## InAlP2 [P-4m2], Be on In's site
HSE06 results
nearest-neighbour distance d_NN of Be (neighbour: P), charge -1: 2.25 Å
Be off-site displacement, q = -1: 0.01 Å